First-principles data

r2SCAN+rVV10 with HSE06 band edges gives a Se vacancy in β-tin monoselenide (in the growth environment that most promotes this defect) (remark: further charges may be stable; By its imaginary polar vibration the perfect crystal would distort at 0 K, and these numbers are for the undistorted form) a midgap formation energy of 1.27 eV.

r2SCAN+rVV10 with HSE06 band edges gives substitutional N on the Se site in tetragonal AlAgSiSe4 (I-4) (remark: further charges may be stable) a ZPL of the conduction-band-to-defect transition (initial charge state 0) of 2.52 eV.

r2SCAN+rVV10 gives monoclinic WVTe4 (Cm) a size of the spin moment per vanadium atom with spin-orbit interaction included of 0.66 μB.

r²SCAN gives a (010) slab of orthorhombic Zr2Se (Pnnm) (Zr-terminated, with ZrSe beneath) an outward displacement of the outermost Zr atoms relative to the slab centre of -0.38 Å.

r²SCAN gives rhombohedral ordered Mg0.5Cd0.5O (R-3m) an E_above_hull of 59 meV/atom, a cohesive energy of 4.17 eV/atom and a ρ_calc of 6.27 g/cc.

HSE predicts that a complex of substitutional O on the N site and substitutional S on the N site in zinc-blende boron nitride has a transition level ε(0/+2) measured from the VBM of 4.33 eV and a transition level ε(0/+2) measured down from the CBM of 1.47 eV.

r²SCAN gives a (10-10) slab of hexagonal AgYSi (P-62m) (terminated by a half-occupied layer of AgYSi, with Ag beneath) an outward displacement of the outermost Y atoms relative to the slab centre of -0.12 Å, an outward displacement of the outermost Ag atoms relative to the slab centre of -0.30 Å and an outward displacement of the outermost Si atoms relative to the slab centre of 0.00 Å.

HSE predicts that a (001) slab of orthorhombic MgGaO4B (Pnma) (terminated by a half-occupied layer of O, with Ga beneath, from the bulk band edges) has an electron affinity χ of 3.51 eV.

HSE predicts that interstitial H in IrSiS (P21/c) (remark: further charges may be stable) has a transition level ε(-1/+1) measured from the VBM of 1.27 eV and a transition level ε(-1/+1) measured down from the CBM of 0.54 eV.

DD-RSH-CAM gives a Se vacancy in monoclinic GaMgAgSe3 (Cm) (crystallographic site 2a located at 0.5, 0, 0.72) a transition level ε(0/+2) measured from the VBM of 0.64 eV and a transition level ε(0/+2) measured down from the CBM of 1.21 eV.

HSE06 on a learned potential's paths predicts that vacancy-mediated Lu self-diffusion in pyrochlore lutetium stannate (ion charge: 3, path: the easiest) has an Em of 2.55 eV.

HSE predicts that a Ba vacancy in cubic Ba4NaSb3O12 (Im-3m) (remark: further charges may be stable) has a transition level ε(0/+2) measured from the VBM of 0.54 eV, a transition level ε(0/+2) measured down from the CBM of 3.04 eV, a transition level ε(-1/0) measured from the VBM of 0.60 eV, a transition level ε(-1/0) measured down from the CBM of 2.98 eV, a transition level ε(-2/-1) measured from the VBM of 0.63 eV and a transition level ε(-2/-1) measured down from the CBM of 2.95 eV.